Computed values

compound  space group  functional  result
ScCoBN  P4/nmm  r2SCAN  permittivity at 633 nm (ε1) 3.7; permittivity at 633 nm (ε2) 14
aluminum telluride  R3  r2SCAN+rVV10  volume 32 Å³/atom
MgPt3Ga3  R-3  r2SCAN  field gradient Vzz (Mg) 0.99 ×10²¹ V/m²; field gradient's asymmetry (Mg) 0.00; quadrupole coupling size (Mg) 4.76 MHz; highest NQR line (Mg) 1.43 MHz; field gradient Vzz (Ga) 7.84 ×10²¹ V/m²; field gradient's asymmetry (Ga) 0.54
K₃Rh(C₂O₄)₂Cl₂·4H₂O  C2/m  r2SCAN  elastic constant (C11) 30.7 GPa; elastic constant (C12) 20.9 GPa; elastic constant (C13) 17.5 GPa; elastic constant (C22) 45.3 GPa; elastic constant (C23) 13.9 GPa; elastic constant (C33) 40.3 GPa
Rb₂NaNpSe₄ (rubidium sodium neptunium selenide)  P2/m  r2SCAN+rVV10  distance to the next valence band of its spin 0.04 eV
Y3GaC  Pm-3m  r2SCAN  states at the Fermi level 0.071 per eV per atom
Sc₂SbS  Pnma  r2SCAN  states at the Fermi level 0.36 per eV per atom
YIrSn2  Cmcm  r2SCAN  mean Bader basin volume (Y) 16.2 Å³; mean Bader basin volume (Ir) 25.3 Å³; mean Bader basin volume (Sn) 22.9 Å³